The (110) surface plane of D03-ordered Fe3Co (thickness t = 6.0 Å) was studied in EAM (force field), where its γ_surf equals 1.61 J m-2.
The (11-20) surface plane of InGaAlP3 (space group P3m1) (thickness t = 4.0 Å) was studied in PBE (remark: doubtful: it includes the strain energy of another functional's geometry), where its γ_surf equals 0.59 J m-2.
The (001) surface plane of B20 nickel monosilicide (thickness t = 4.5 Å) was studied in SevenNet-0 (machine-learned potential), where its γ_surf equals 0.74 J m-2.
Within PBE, the (11-20) surface of Sn5S2Se3 (space group R-3m) (8.4 Å film) is found to have a γ_surf of 0.16 J m-2.